rev-vdW-DF2 run on atomic H adsorbed on Rh(111) precovered with 9.9 F per nm², 1.01 nm² cell finished: shortest interfacial H–Rh bond, adsorbate H to surface Rh = 1.83 angstrom